First-principles data

| formula | space group | case | theory | remark | result |
|---|---|---|---|---|---|
| Hf$_2$TaB$_6$ | P6/mmm, #191 | (30-32) slab | r²SCAN | - | γ$_{surf}$ 2.6 J m⁻² |
| NaIrP | P4/nmm, #129 | - | the Boltzmann equation for a metal (on r2SCAN's electron-phonon coupling, with PBEsol's spin-orbit correction) | - | r2SCAN electron mean free path at 300 K, including any spin-orbit correction 1.8 nm; phonon-limited electrical resistivity at 300 K (r2SCAN, including any spin-orbit correction) 102.26 μΩ-cm; r2SCAN square-wire resistivity ρ (w = 8 nm, T = 300 K, any SOC correction included) 93.4 μΩ-cm; Drude scattering time τ at 300 K 3.81 fs; resistivity anisotropy ρ$_{max}$/ρ$_{min}$ (r2SCAN, with any spin-orbit correction) 2.63; r2SCAN electron-phonon resistivity at 300 K in the lowest-resistivity direction, including any SOC correction 81.11 μΩ-cm |
| Cs$_6$SiS$_4$ | P6$_3$mc, #186 | - | GGA-PBEsol | - | mean atomic volume 38 Å³ per atom |
| MgV$_{13}$O$_{18}$ | P1, #1 | - | r2SCAN+U | - | largest atomic magnetic moment 1.96 Bohr magnetons; μ$_{0M}$ 0.00 T; energy of the lowest non-ferromagnetic order relative to the ferromagnetic state -126 meV per magnetic atom |
| V$_6$Mo | R-3, #148 | (6-4-21) slab | r²SCAN | - | E$_{vac}$ − E$_F$ 3.8 eV |
| Mn$_6$FeCo$_5$ | Immm, #71 | - | r²SCAN | - | ΔH$_f$ -0.1 eV per atom |
| PtVO$_4$ | I4$_1$md, #109 | gap: HSE06, wavelength: 589, thickness: 500 | r2SCAN+U with independent particles and HSE06's gap, where absorption reaches 1 per μm | by direct transitions alone, 0.24 eV above the indirect gap | E(α = 1 μm⁻¹) 2.29 eV |
| ZrNi3Zn9 | C2/m | - | phonons alone in r2SCAN, at 300 K | - | r2SCAN electron mean free path at 300 K, including any spin-orbit correction 6.5 nm; phonon-limited electrical resistivity at 300 K (r2SCAN, including any spin-orbit correction) 28.28 μΩ-cm |
| BaCr$_2$O$_4$ | Pmmn, #59 | temperature: 300, mass of: Ba, mass: 40.0 | Boltzmann equation in r2SCAN+U, with Ba's mass set to 40 | without scattering by spins | r2SCAN+U phonon thermal conductivity in the b direction at 300 K from the Boltzmann transport equation with one element's atomic mass changed 8.89 W/mK; phonon thermal conductivity in the c direction at 300 K from the BTE with r2SCAN+U force constants and an artificial mass for one element 23.31 W/mK |
| In2MoO6 | P42/mnm | - | DD-r2SCANH with spin-orbit coupling | - | calculated E$_{gap}$ 2.8 eV |
| Hf$_2$V$_2$C$_3$ | C2/m, #12 | (1 0 1) slab | r²SCAN | - | E$_{vac}$ − E$_F$ 3.8 eV |
| In$_5$As$_3$Se$_3$ | Pmm2, #25 | - | evGW0 | - | calculated E$_{gap}$ 1.1 eV |